Pt4Bi5P3 (space group R3) by PET-OMat-S (machine-learned potential) => transverse speed of sound in a polycrystal 1.748 km/s, elastic Debye temperature 208.0 K
YTaMoW3 (space group R3m, No. 160) by MACE-MPA-0 (machine-learned potential) => transverse speed of sound in a polycrystal 2.199 km/s, elastic Debye temperature 278.1 K
Sc4Au4Sn3Ge (space group P-43m, No. 215) by GGA-PBEsol => transverse speed of sound in a polycrystal 2.328 km/s, elastic Debye temperature 278.3 K
Cd2Sn2As3P (space group C2, No. 5) by PET-OMat-S (machine-learned potential) => transverse speed of sound in a polycrystal 2.123 km/s, elastic Debye temperature 230.2 K
Pb2GeSi3C6 (space group P31m, No. 157) by MACE-MPA-0 (machine-learned potential) => transverse speed of sound in a polycrystal 3.524 km/s, elastic Debye temperature 490.6 K
Na3LiBr3Cl (space group R3m, No. 160) by GGA-PBE => transverse speed of sound in a polycrystal 1.228 km/s, elastic Debye temperature 130.6 K
Mg3Li2Au (space group P-3m1, No. 164) by MACE-MPA-0 (machine-learned potential) => transverse speed of sound in a polycrystal 2.392 km/s, elastic Debye temperature 300.8 K
SnSi5Ge2C4 (space group Pm) by PET-MAD-S 1.6 (machine-learned potential) => transverse speed of sound in a polycrystal 4.061 km/s, elastic Debye temperature 543.7 K
SrCa2AsBr3 (space group P4/mmm, No. 123) by LDA => transverse speed of sound in a polycrystal 2.507 km/s, elastic Debye temperature 268.8 K
ordered Hf0.25Zr0.75O2 (space group P1, No. 1) by MACE-MPA-0+D3(BJ) (machine-learned potential) => transverse speed of sound in a polycrystal 3.769 km/s, elastic Debye temperature 555.2 K
Mo3Al3Si2Ge (space group C2, No. 5) by PET-OMat-S (machine-learned potential) => transverse speed of sound in a polycrystal 4.020 km/s, elastic Debye temperature 542.6 K
ordered InSb0.25As0.75 (space group P-43m, No. 215) by PET-OMat-S (machine-learned potential) => transverse speed of sound in a polycrystal 2.078 km/s, elastic Debye temperature 218.6 K
In2ScGaO6 (space group R3, No. 146) by r²SCAN => transverse speed of sound in a polycrystal 3.573 km/s, elastic Debye temperature 525.7 K
NaLi2N3C3O3 (space group Cm, No. 8) by MACE-MPA-0 (machine-learned potential) => transverse speed of sound in a polycrystal 1.968 km/s, elastic Debye temperature 280.1 K
MnFe3Co4P4 (space group Pm, No. 6) by SevenNet-l3i5 (machine-learned potential) => transverse speed of sound in a polycrystal 2.837 km/s, elastic Debye temperature 426.0 K
Al2B2P3N (space group Fmm2, No. 42) by GGA-PBEsol => transverse speed of sound in a polycrystal 5.342 km/s, elastic Debye temperature 744.0 K
Mg3ZnSi4O12 (space group C2, No. 5) by SevenNet-0 (machine-learned potential) => transverse speed of sound in a polycrystal 3.524 km/s, elastic Debye temperature 485.2 K
Hg2ZnTeS2 (space group Imm2, No. 44) by PET-MAD-S 1.6 (machine-learned potential) => transverse speed of sound in a polycrystal 1.582 km/s, elastic Debye temperature 177.4 K
Na3LiTa4O12 (space group R32, No. 155) by SevenNet-0 (machine-learned potential) => transverse speed of sound in a polycrystal 3.110 km/s, elastic Debye temperature 451.4 K
Ti3TaNbRu5 (space group Pm, No. 6) by MACE-MPA-0 (machine-learned potential) => transverse speed of sound in a polycrystal 2.313 km/s, elastic Debye temperature 314.8 K
MnFe2Co2Ni7 (space group P2/m, No. 10) by MEAM (force field) => transverse speed of sound in a polycrystal 3.135 km/s, elastic Debye temperature 465.6 K
NbSb3O10 (space group Cm, No. 8) by SevenNet-0 (machine-learned potential) => transverse speed of sound in a polycrystal 2.280 km/s, elastic Debye temperature 314.3 K
Ca3Ag3As2P (space group P-6) by PET-MAD-S 1.6 (machine-learned potential) => transverse speed of sound in a polycrystal 2.707 km/s, elastic Debye temperature 324.9 K
CaMg2WO6 (space group P2_1/c, No. 14) by MACE-MPA-0 (machine-learned potential) => transverse speed of sound in a polycrystal 3.578 km/s, elastic Debye temperature 517.8 K
Zn3Cd5S4Se2Te2 (space group Cm, No. 8) by PET-MAD-S 1.6 (machine-learned potential) => transverse speed of sound in a polycrystal 1.921 km/s, elastic Debye temperature 216.6 K
Ga5AlN3As3 (space group Pm, No. 6) by PET-MAD-S 1.6 (machine-learned potential) => transverse speed of sound in a polycrystal 3.230 km/s, elastic Debye temperature 421.8 K
MgBeO2 (space group Cm, No. 8) by MACE-MPA-0 (machine-learned potential) => transverse speed of sound in a polycrystal 4.662 km/s, elastic Debye temperature 732.9 K
MgTiB4 (space group Immm, No. 71) by PET-MAD-S 1.6 (machine-learned potential) => transverse speed of sound in a polycrystal 6.521 km/s, elastic Debye temperature 1024 K
Na4SiGeS4O2 (space group Cm, No. 8) by SevenNet-l3i5 (machine-learned potential) => transverse speed of sound in a polycrystal 2.435 km/s, elastic Debye temperature 292.1 K
Mg4SnSiO8 (space group F-43m, No. 216) by rigid-ion Morse (force field) => transverse speed of sound in a polycrystal 3.748 km/s, elastic Debye temperature 566.6 K
Li3PSeS3 (space group Cm, No. 8) by LDA => transverse speed of sound in a polycrystal 2.220 km/s, elastic Debye temperature 278.4 K
ScAl2Ru3 (space group P-3m1, No. 164) by PET-MAD-S 1.6 (machine-learned potential) => transverse speed of sound in a polycrystal 3.269 km/s, elastic Debye temperature 447.5 K